Relaxed structures from a DFT study of the ligand transfer F* + In(CH3)3 → CH3* + InF(CH3)2, which hands CH3 to the added Al atom (originally bonded to 5 F) on α-AlF3(01-12) with one added AlF3 unit

They can include metastable forms and reference structures, such as a clean host or a free molecule. Learned potentials proposed many of the starting structures, and made any amorphous part.

A slab (Al49C3F147H9In), relaxed in r2SCAN+rVV10 with the first 56 atoms held:
209
Lattice="13.872 0 0 0.5614 13.8607 0 0 0 30" pbc="T T F"
F 6.68 0.451 6
F 13.616 0.451 6.001
F 3.353 3.916 6
F 10.285 3.914 6.001
F 6.958 7.379 6.001
F 13.898 7.383 6
F 3.633 10.847 6
F 10.57 10.849 6
F 1.965 0.369 7.363
F 8.901 0.369 7.363
F 3.991 1.794 7.396
F 10.927 1.794 7.397
F 5.574 3.834 7.363
F 12.509 3.834 7.362
F 0.663 5.26 7.395
F 7.6 5.259 7.396
F 2.246 7.3 7.363
F 9.181 7.299 7.362
F 4.272 8.725 7.396
F 11.207 8.725 7.395
F 5.854 10.765 7.363
F 12.791 10.765 7.363
F 0.944 12.19 7.396
F 7.88 12.19 7.396
Al 0.153 0.141 7.579
Al 7.089 0.141 7.579
Al 3.762 3.606 7.579
Al 10.697 3.606 7.58
Al 0.434 7.072 7.579
Al 7.37 7.071 7.579
Al 4.042 10.536 7.579
Al 10.978 10.537 7.579
Al 3.605 0.18 7.966
Al 10.541 0.18 7.967
Al 0.277 3.646 7.966
Al 7.214 3.645 7.967
Al 3.886 7.111 7.966
Al 10.822 7.111 7.965
Al 0.559 10.576 7.966
Al 7.494 10.576 7.966
F 6.93 1.913 8.076
F 13.866 1.913 8.076
F 2.002 3.298 8.083
F 8.938 3.297 8.086
F 3.603 5.378 8.076
F 10.539 5.378 8.075
F 5.611 6.763 8.085
F 12.546 6.763 8.082
F 7.211 8.843 8.075
F 14.147 8.843 8.077
F 2.283 10.227 8.084
F 9.219 10.228 8.083
F 3.883 12.308 8.076
F 10.819 12.308 8.077
F 5.891 13.693 8.084
F 12.827 13.693 8.084
F 11.035 3.354 9.427
F 0.809 6.845 9.405
F 7.746 6.797 9.421
F 11.355 10.274 9.423
F 8.047 13.732 9.422
F 4.089 3.342 9.454
F 4.396 10.271 9.459
F 1.079 13.787 9.461
F 3.293 0.605 9.606
F 10.247 0.608 9.623
F 13.884 4.013 9.611
F 6.954 4.064 9.625
F 3.558 7.521 9.612
F 10.495 7.54 9.611
F 7.179 11.007 9.61
F 14.137 10.955 9.627
F 5.479 0.585 10.838
F 12.403 0.622 10.937
F 7.653 2.008 10.91
F 4.262 5.454 10.868
F 11.195 5.497 10.896
F 5.723 7.505 10.859
F 12.648 7.593 10.89
F 7.884 8.938 10.874
F 9.345 11.007 10.863
F 4.567 12.376 10.885
F 11.5 12.42 10.891
F 9.072 4.091 10.988
F 0.943 8.935 10.966
F 2.411 10.971 10.969
Al 7.222 0.271 11.137
F 0.682 2.025 11.099
F 2.12 4.055 11.085
Al 0.531 7.215 11.128
Al 7.466 7.199 11.132
Al 11.093 10.684 11.137
Al 0.282 0.255 11.224
Al 3.903 3.718 11.21
Al 10.811 3.746 11.155
Al 4.164 10.645 11.226
Al 3.759 0.249 11.307
Al 4.004 7.177 11.341
Al 10.937 7.233 11.343
Al 7.633 10.67 11.331
Al 10.69 0.291 11.365
Al 7.355 3.735 11.382
Al 0.369 3.778 11.351
F 13.932 5.543 11.428
Al 0.688 10.667 11.386
F 12.504 3.374 11.511
F 3.512 2.003 11.631
F 10.401 2.051 11.635
F 5.636 3.347 11.553
F 7.083 5.5 11.629
F 2.241 6.851 11.593
F 9.183 6.89 11.612
F 3.771 8.93 11.624
F 10.668 8.993 11.614
F 5.905 10.32 11.617
F 12.793 10.339 11.618
F 7.393 12.433 11.625
F 14.29 12.405 11.577
F 2.58 13.772 11.593
F 9.495 13.804 11.622
F 6.89 0.732 12.887
F 3.851 4.175 12.943
F 10.691 4.213 12.94
F 14.087 7.484 12.927
F 7.134 7.67 12.869
F 10.782 11.16 12.885
F 13.871 0.496 12.975
F 4.393 6.867 13.046
F 8.083 10.396 13.049
F 3.93 11.054 12.982
F 4.805 13.784 12.986
F 11.067 0.014 13.089
F 7.683 3.478 13.131
F 0.368 3.939 13.113
F 11.307 6.974 13.067
F 1.002 10.415 13.118
F 2.183 0.67 14.229
F 4.33 2.048 14.315
F 4.527 8.971 14.322
F 6.067 11.052 14.34
F 9.055 0.652 14.396
F 11.233 2.174 14.405
F 2.326 7.487 14.366
F 9.266 7.608 14.378
F 11.434 9.103 14.415
Al 7.317 0.434 14.53
F 2.215 3.433 14.48
F 7.853 5.606 14.459
Al 7.528 7.335 14.513
Al 11.185 10.846 14.534
F 12.921 11.046 14.513
F 8.161 12.547 14.492
Al 10.92 3.893 14.625
Al 0.599 7.32 14.604
F 1.256 12.516 14.601
Al 3.899 0.341 14.712
Al 0.438 0.401 14.727
F 13.91 2.137 14.675
Al 3.969 3.783 14.705
F 5.727 4.059 14.674
Al 4.31 10.713 14.742
Al 7.76 10.779 14.83
Al 10.84 0.423 14.909
Al 0.53 3.804 14.902
Al 4.103 7.281 14.858
Al 11.013 7.369 14.886
Al 7.488 3.861 14.998
F 0.856 5.593 15.031
Al 0.836 10.78 14.979
F 5.678 0.084 15.134
F 9.294 3.527 15.112
F 12.614 4.137 15.144
F 3.744 5.502 15.093
F 10.678 5.578 15.096
F 5.922 6.986 15.11
F 12.798 7.04 15.104
F 7.416 8.997 15.127
F 2.583 10.417 15.064
F 9.546 10.505 15.12
F 4.11 12.503 15.065
F 12.597 0.091 15.167
F 7.198 2.041 15.214
F 0.482 8.955 15.165
F 11.031 12.483 15.152
F 1.058 0.814 16.401
F 3.503 0.838 16.382
F 3.586 3.268 16.417
F 4.741 10.446 16.411
F 10.481 0.874 16.479
F 3.8 7.673 16.458
F 10.694 7.774 16.477
F 7.496 11.146 16.504
F 1.025 3.382 16.578
F 7.374 4.28 16.608
F 0.527 11.074 16.593
Al 2.294 2.064 17.049
H 5.964 7.868 17.643
H 7.685 8.348 17.839
In 6.084 10.472 18.131
C 6.674 8.441 18.238
H 4.744 12.767 18.189
H 6.418 13.071 18.708
C 5.559 12.409 18.817
C 2.33 1.967 18.963
H 1.946 1.005 19.31
H 6.666 8.073 19.262
H 3.344 2.07 19.356
H 1.722 2.744 19.431
H 5.241 12.406 19.857

A slab (Al49CF146H3), relaxed in r2SCAN+rVV10 with the first 56 atoms held:
199
Lattice="13.872 0 0 0.5614 13.8607 0 0 0 30" pbc="T T F"
F 6.68 0.451 6
F 13.616 0.451 6.001
F 3.353 3.916 6
F 10.285 3.914 6.001
F 6.958 7.379 6.001
F 13.898 7.383 6
F 3.633 10.847 6
F 10.57 10.849 6
F 1.965 0.369 7.363
F 8.901 0.369 7.363
F 3.991 1.794 7.396
F 10.927 1.794 7.397
F 5.574 3.834 7.363
F 12.509 3.834 7.362
F 0.663 5.26 7.395
F 7.6 5.259 7.396
F 2.246 7.3 7.363
F 9.181 7.299 7.362
F 4.272 8.725 7.396
F 11.207 8.725 7.395
F 5.854 10.765 7.363
F 12.791 10.765 7.363
F 0.944 12.19 7.396
F 7.88 12.19 7.396
Al 0.153 0.141 7.579
Al 7.089 0.141 7.579
Al 3.762 3.606 7.579
Al 10.697 3.606 7.58
Al 0.434 7.072 7.579
Al 7.37 7.071 7.579
Al 4.042 10.536 7.579
Al 10.978 10.537 7.579
Al 3.605 0.18 7.966
Al 10.541 0.18 7.967
Al 0.277 3.646 7.966
Al 7.214 3.645 7.967
Al 3.886 7.111 7.966
Al 10.822 7.111 7.965
Al 0.559 10.576 7.966
Al 7.494 10.576 7.966
F 6.93 1.913 8.076
F 13.866 1.913 8.076
F 2.002 3.298 8.083
F 8.938 3.297 8.086
F 3.603 5.378 8.076
F 10.539 5.378 8.075
F 5.611 6.763 8.085
F 12.546 6.763 8.082
F 7.211 8.843 8.075
F 14.147 8.843 8.077
F 2.283 10.227 8.084
F 9.219 10.228 8.083
F 3.883 12.308 8.076
F 10.819 12.308 8.077
F 5.891 13.693 8.084
F 12.827 13.693 8.084
F 11.034 3.353 9.426
F 0.813 6.846 9.406
F 7.741 6.805 9.427
F 4.417 10.25 9.418
F 11.349 10.275 9.431
F 8.043 13.734 9.424
F 4.088 3.347 9.458
F 1.081 13.784 9.462
F 3.294 0.619 9.604
F 10.252 0.602 9.624
F 13.892 4.012 9.613
F 6.957 4.063 9.625
F 3.562 7.528 9.613
F 10.497 7.539 9.612
F 14.118 10.949 9.625
F 7.183 10.993 9.619
F 5.478 0.588 10.847
F 4.564 12.383 10.83
F 12.408 0.614 10.941
F 7.656 2.007 10.91
F 4.263 5.462 10.88
F 11.199 5.493 10.895
F 5.721 7.515 10.871
F 12.653 7.59 10.886
F 7.868 8.941 10.902
F 2.403 10.965 10.892
F 9.339 10.999 10.895
F 11.502 12.414 10.893
F 9.075 4.091 10.989
F 0.947 8.934 10.969
Al 7.225 0.273 11.143
F 0.688 2.02 11.102
F 2.124 4.052 11.093
Al 0.53 7.212 11.129
Al 7.467 7.197 11.146
Al 4.155 10.653 11.133
Al 0.285 0.252 11.226
Al 3.907 3.72 11.216
Al 10.813 3.742 11.158
Al 11.093 10.68 11.15
Al 3.762 0.253 11.305
Al 4.006 7.185 11.344
Al 10.94 7.227 11.345
Al 10.692 0.285 11.369
Al 7.359 3.733 11.387
Al 0.371 3.775 11.354
F 13.939 5.541 11.43
Al 0.688 10.662 11.381
Al 7.626 10.672 11.359
F 12.508 3.367 11.504
F 3.515 2.001 11.642
F 10.403 2.045 11.633
F 5.638 3.345 11.551
F 7.08 5.498 11.627
F 2.246 6.859 11.594
F 9.186 6.888 11.611
F 3.768 8.955 11.612
F 10.675 8.987 11.617
F 5.871 10.346 11.618
F 12.802 10.336 11.634
F 7.381 12.436 11.621
F 14.304 12.398 11.578
F 2.587 13.763 11.587
F 9.497 13.798 11.62
F 6.897 0.733 12.889
F 3.861 4.184 12.946
F 10.697 4.206 12.941
F 14.092 7.488 12.926
F 7.136 7.648 12.887
F 3.845 11.125 12.875
F 10.793 11.155 12.894
F 13.887 0.481 12.978
F 4.792 13.74 12.99
F 11.073 0.005 13.089
F 7.686 3.486 13.133
F 0.362 3.934 13.115
F 4.394 6.921 13.058
F 11.32 6.966 13.064
F 1.061 10.421 13.12
F 8.003 10.396 13.087
F 2.199 0.625 14.235
F 4.325 2.034 14.298
F 2.334 7.481 14.345
F 9.062 0.624 14.407
F 11.239 2.165 14.388
F 9.274 7.59 14.369
F 4.506 9.034 14.391
F 11.445 9.096 14.407
F 5.982 10.997 14.439
F 8.136 12.527 14.428
Al 7.324 0.404 14.533
F 2.22 3.432 14.466
F 7.84 5.601 14.509
Al 7.534 7.334 14.54
Al 4.243 10.768 14.519
Al 11.186 10.836 14.548
F 12.936 11.029 14.506
Al 10.924 3.881 14.63
Al 0.607 7.312 14.604
F 1.275 12.499 14.6
Al 3.914 0.335 14.725
Al 0.446 0.392 14.737
F 13.927 2.125 14.669
Al 3.973 3.773 14.707
F 5.727 4.045 14.672
Al 10.848 0.415 14.915
Al 0.536 3.795 14.906
Al 4.098 7.27 14.881
Al 11.018 7.362 14.886
Al 7.754 10.777 14.927
Al 7.487 3.839 15.015
F 0.865 5.587 15.025
Al 0.833 10.778 14.989
F 5.672 0.067 15.118
F 9.297 3.519 15.113
F 12.621 4.121 15.148
F 3.748 5.499 15.098
F 10.693 5.569 15.089
F 5.903 7.005 15.111
F 12.812 7.046 15.103
F 2.643 10.45 15.142
F 9.554 10.496 15.117
F 4.133 12.449 15.113
F 12.61 0.077 15.161
F 7.2 2.019 15.198
F 0.524 8.959 15.156
F 7.427 8.978 15.157
F 11.053 12.476 15.161
F 1.067 0.804 16.403
F 3.509 0.821 16.382
F 3.592 3.252 16.405
F 3.754 7.722 16.448
F 10.507 0.898 16.474
F 10.714 7.766 16.472
F 7.454 11.208 16.505
F 1.037 3.372 16.573
F 7.356 4.222 16.627
F 0.549 11.071 16.6
Al 2.304 2.054 17.067
C 2.366 1.991 18.976
H 3.375 2.19 19.345
H 2.071 1.009 19.352
H 1.703 2.727 19.436
